First-principles data

Q: What does PBEsol give for Ba₃ZrTi₂O₉ in Cmm2 (biaxially strained by -0.8% in the (100) plane)?
A: The strain energy E_s is 1.760 meV/atom and the mean in-plane stress (negative in compression) is -2.355 GPa.

Q: What does LDA give for SnSiO4 in C2 (+1.5% uniaxial strain along [010])?
A: The strain energy E_s is 0.406 meV/atom and the applied uniaxial stress (σ > 0 for tension) is 0.572 GPa.